Simulation summary

- indium phosphide (InP): RPBE CBM effective mass 0.06 m0; vs expt.: electron mass 0.08 m_e (300 K)